Computed values

r2SCAN on r2SCAN+rVV10 geometries predicts that one NH3 molecule in PSG with a 1:8 P:Si atomic ratio (modeled as Si$_{32}$P$_4$O$_{74}$) (at the bottleneck of one simulation cell, within a ring of 7 Si and 7 O, centered 2.44 Å from the nearest atom of the unperturbed glass, shortest contact H···O 2.03 Å) (remark: not checked against measurements; the glass is a bond-switching model) has an activation energy of permeability (peak of the lowest-barrier path across the glass, gas-phase reference) of 0.37 eV and an E$_{TS}$ − E$_{min}$ for diffusion (TS: highest point of the easiest path through the glass, min: lowest-energy site) of 0.93 eV.
r²SCAN gives an O atom (neighbours Ga at 1.84 Å (which has 4 O), Zn at 2.03 Å (4 O), In at 2.22 Å (5 O), Zn at 2.25 Å (4 O); 3.79 Å from the defect) at an O vacancy holding one H (charge -1; as H on metal; the missing O was bonded to 2 In and 2 Zn; nearest metals Zn at 1.6 Å, In at 1.9 Å, Zn at 2.3 Å, In at 2.8 Å and Zn at 3.5 Å) in non-crystalline In–Ga–Zn oxide with [In]:[Ga]:[Zn] = 1:1:2 (remark: not checked against measurements; a learned potential made the glass; metals trap two of the electrons, and in HSE06 such forms are almost never as stable as charge +1; without the cell's charged background, about 0.2 eV higher per unit of positive charge; with the core hole its sign may differ) an O 1s BE shift (initial state only) vs. mean O BE of the defect-free film of 0.50 eV and an initial-state O 1s core-level binding energy shift relative to the same atom in the defect-free structure of 0.69 eV.
r2SCAN+rVV10 predicts that one Kr atom in SiOCN (amorphous, 11 at% H, model formula Si$_{40}$O$_{40}$N$_{18}$C$_{10}$H$_{14}$) (bottleneck in one glass cell, saddle-point geometry, ring composition 7 Si + 2 N + 5 O, center-to-nearest-atom distance 1.83 Å in the unperturbed host, shortest contact r(Kr···O) = 2.57 Å) (remark: the glass is a bond-switching model) has a highest harmonic eigenfrequency of the guest with the glass immobilised of 230 cm-1 and a harmonic wavenumber ν̃ of the 2nd highest guest mode in a rigid glass matrix of 140 cm-1.
PBE0-D3(BJ)/SMD//B3LYP-D4 with no outer waters gives the aqueous conversion of [TiOCl(H2O)4]⁺ (distorted octahedral, singlet) to [TiOCl(H2O)3]⁺ (trigonal bipyramidal, singlet) (water in the balanced reaction taken as liquid) (remark: not checked against measurements) a standard Gibbs energy change at 25 °C of 11.6 kJ mol⁻¹.
LAK + Boltzmann transport with a constant relaxation time predicts that Be$_4$B (beryllium boride) (P4/nmm) (structure optimized with r2SCAN) (remark: the same calculation in r2SCAN missed its lab check on Hall coefficients for a constant mean free path; so anisotropic that a polycrystal's value can lie far from the mean) has an initial slope dρ_H/dB of the ordinary Hall resistivity for B ∥ a at 295 K (negative if electron-like) of 0.605 ×10⁻¹⁰ m³/C, a low-field ordinary R$_H$ (295 K, H ∥ c) of -1.05 ×10⁻¹⁰ m³/C and an orientationally averaged weak-field ordinary Hall coefficient at 295 K of 0.053 ×10⁻¹⁰ m³/C.
r2SCAN+rVV10//rev-vdW-DF2 gives Mo–F bond scission in MoF* to give Mo* and F* on Si-terminated hexagonal MoSi$_2$(10$\bar{1}$1) (remark: this method puts whole depositions too far uphill) a reaction energy with each species adsorbed separately of 0.85 eV.
r2SCAN+rVV10 gives tetragonal (P42/nmc) HfO2 with Gd on 6.25% of the cation sites and compensating vacancies on 1.56% of the O sites (clamped to the polar phase's (111) plane at +2% biaxial strain, in its own lowest orientation, one quasi-random Hf30Gd2O63 cell) (remark: this method missed its lab check; the tetragonal cell is distorted, and is tetragonal only on average) a mean static relative permittivity at constant strain of 27.1, a static ε$_{zz}$ at fixed strain, z along the film normal and the fourfold axis at about 55° to z of 24.0, a lowest principal static dielectric constant at constant strain of 19.4, an intermediate principal value of the clamped static dielectric tensor of 27.8 and a largest principal static relative permittivity ε^S of 34.0.
transition-state theory on optB88-vdW//r2SCAN+rVV10 gives an inhibitor layer of diethyl sulfide (bound by Et2S → Et2S*) on amorphous HfO2 with 6.7 OH per nm² (1.19 nm² cell, 0.8 molecules per nm²) (remark: r2SCAN+rVV10 missed its lab check on layers' densities and losses; one patch of a glass that a learned potential made; this layer may not form) a log10(k$_{des}$/s⁻¹) for molecular desorption at 150 °C of 3.1, a log10(k$_{des}$/s⁻¹) for molecular desorption at 250 °C of 5.8, a log10(k$_{des}$/s⁻¹) for molecular desorption at 350 °C of 7.5 and a log10(k$_{des}$/s⁻¹) for molecular desorption at 450 °C of 8.8.
ωB97M-V//ωB97X-D3(BJ) gives the gas-phase addition pathway from WOCl$_4$ + N$_2$H$_4$ to W(NH$_2$NH)(OH)Cl$_4$ an Eckart tunneling correction factor for the highest transition state at 100 °C of 7.6, an Eckart tunneling correction factor for the highest transition state at 200 °C of 3.3, an Eckart tunneling correction factor for the highest transition state at 300 °C of 2.2 and an Eckart tunneling correction factor for the highest transition state at 400 °C of 1.8.
scalar-relativistic Hartree-Fock predicts that an isolated system of one neutral hydrogen atom and one neutral neon atom (lowest-energy state found, classical scattering from the repulsive branch, as a function of c.m. collision energy) (remark: not checked against measurements) has a momentum-transfer cross section at 100 eV of 0.405 Å², a momentum-transfer cross section at 300 eV of 0.169 Å² and a momentum-transfer cross section at 1000 eV of 0.0475 Å².
optB88-vdW//r2SCAN+rVV10 gives the reaction [C2H5O]* + HfCl4 → Cl* + [C2H5O]HfCl3 at a full inhibitor layer of ethanol (bound by EtOH + OH* → C2H5O* + H2O; 5.6 per nm²), less one molecule per cell, on Cu$_2$O(100) with a bridging OH density of 5.6 nm⁻², as a model of the native oxide on Cu (1.43 nm² periodic slab model) (remark: not checked against measurements; from a constrained structure, not a true saddle) a transition-state energy referenced to the reactants at infinite separation of -0.06 eV and an energy barrier with respect to the adsorbed state of 0.84 eV.
r2SCAN on r2SCAN+rVV10 geometries gives an O atom (in C5O5W; bonded to C, and to 2 Mo of the surface) of the adsorbed product of the step W(CO)6 → W(CO)5* + CO* on clean Mo(110) (areal coverage of 0.89 per square nanometer) (remark: the product may have lower forms) a ground-state q$_{Bader}$(O) of -1.14 e, a Bader charge on core-ionised O, counting the hole's positive charge of -0.76 e and a core-hole-induced increase in the adsorbate's Bader electron count (overestimates CT) of 0.82.
LAK on r2SCAN geometries predicts that an O atom (bonded to 2 In and 2 Zn at 2.00 to 2.16 Å) in a-In-Zn-O (cation ratio In:Zn = 2:1) (quenched structure 2, no defects) (remark: such values missed their lab check; a learned potential made the glass) has a ¹⁷O C_Q of -1.87 MHz.
transition-state theory on HSE06-D3(BJ)//r2SCAN+rVV10 gives the ligand transfer O* + SiF4 → O-SiF3* + F*, which hands F to a top Al atom (originally bonded to 3 O) on clean α-Al$_2$O$_3$(0001) (in-plane supercell area: 1.37 nm2) (remark: not checked against measurements; the saddle may be that of another motion) a log10 k (k in s⁻¹) at 150 °C, starting from the adsorbed state of 7.8, a log10 k (k in s⁻¹) at 250 °C, starting from the adsorbed state of 8.8 and a log10 k (k in s⁻¹) at 350 °C, starting from the adsorbed state of 9.4.
B2GP-PLYP-D3(BJ)//ωB97X-D3(BJ) predicts that the gas-phase dissociative ionization e⁻ + SiH3Me → SiH2Me⁺ + H + 2 e⁻ (remark: not checked against measurements) has a thermodynamic energy threshold E$_{thr}$ at 0 K of 11.13 eV.
DD-r2SCAN gives Y on Si's site in zinc-blende SiGe (F-43m) (an ordered alloy, in its lowest form at each charge) (remark: not checked against measurements) a relaxation volume for q = +1, E$_F$ at the VBM of 14.1 Å3, an Ω$_{rel}$ for q = +1 with E$_F$ at the conduction-band minimum of 11.4 Å3, a minimum dE_f/dε over defect orientations for biaxial tensile strain in the (001) plane, q = +1, E$_F$ at the VBM of -168 meV/%, an upper bound over defect orientations of the formation energy change per unit tensile biaxial strain in the (001) plane, charge +1, Fermi level at VBM of -64 meV/%, a lowest slope of formation energy vs. tensile strain among defect orientations, uniaxial stress along [110], charge +1, Fermi level at the valence band maximum of -110 meV/% and a strain coefficient of the formation energy (tension positive) for uniaxial loading along [110] with free lateral relaxation, most positive over orientations, charge +1, Fermi level at E$_V$ of -31 meV/%.